Simulation summary

Crystal  System  Functional  Remark  ¹¹⁵In isotropic hyperfine coupling constant [MHz]  A_min(¹¹⁵In) (hyperfine principal value of smallest magnitude) [MHz]  A_mid(¹¹⁵In) (hyperfine principal value of intermediate magnitude) [MHz]  Largest-magnitude principal value of the ¹¹⁵In hyperfine tensor [MHz]
a-InGaZnO4 at a low density of 4.75 g/cm³  In atom (neighbours O at 2.09, 2.13, 2.20, 2.25, 2.30 and 2.44 Å; nearest metal Zn at 2.88 Å; 3.87 Å from the defect) at an O vacancy (charge +1; the missing O was bonded to 1 In and 3 Zn; nearest metals In at 2.1 Å, Zn at 2.1 Å, Zn at 2.4 Å, Zn at 3.0 Å and Zn at 3.1 Å)  r²SCAN  not checked against measurements; a learned potential made the glass; it may ionize in a larger cell; this method's Ga and In couplings were 30 to 70% too small in two measured radicals; the isotropic part lacks core polarization; this form is never the stable one in HSE06  150  149  150  151
non-crystalline In–Ga–Zn oxide with [In]:[Ga]:[Zn] = 1:2:1  In atom (neighbours O at 2.12, 2.13 and 2.14 Å; nearest metal In at 3.14 Å; 1.74 Å from the defect) with the most spin in its sphere at an O vacancy (charge +1; the missing O was bonded to 1 In and 2 Ga; nearest metals In at 1.7 Å, Ga at 2.0 Å, Ga at 2.0 Å, Ga at 3.6 Å and Ga at 3.8 Å)  r²SCAN  not checked against measurements; a learned potential made the glass; this method's Ga and In couplings were 30 to 70% too small in two measured radicals; the isotropic part lacks core polarization; this form is never the stable one in HSE06  5814  5719  5723  5999
non-crystalline In–Ga–Zn oxide with [In]:[Ga]:[Zn] = 1:1:4  In atom (neighbours O at 2.00, 2.09, 2.10 and 2.11 Å; nearest metal Zn at 3.15 Å; 2.5 Å from the defect) at an O vacancy (charge +1; the missing O was bonded to 1 In, 1 Ga and 2 Zn; nearest metals Ga at 1.8 Å, Zn at 2.2 Å, In at 2.5 Å, Zn at 2.6 Å and Zn at 3.2 Å)  LAK on r²SCAN geometries  not checked against measurements; a learned potential made the glass; the isotropic part lacks core polarization; this form is never the stable one in HSE06  16.5  12.7  14.0  22.8
non-crystalline In–Ga–Zn oxide with [In]:[Ga]:[Zn] = 4:1:1  In atom (neighbours O at 2.08, 2.11, 2.17, 2.23, 2.39 and 2.54 Å; nearest metal In at 3.22 Å; 6.06 Å from the defect) at an O vacancy (charge +1; the missing O was bonded to 3 In and 2 Zn; nearest metals In at 2.4 Å, Zn at 2.4 Å, In at 2.5 Å, Zn at 2.5 Å and In at 2.6 Å)  LAK on r²SCAN geometries  not checked against measurements; a learned potential made the glass; it may ionize in a larger cell; the isotropic part lacks core polarization; this form is never the stable one in HSE06  92.0  91.0  91.0  96.0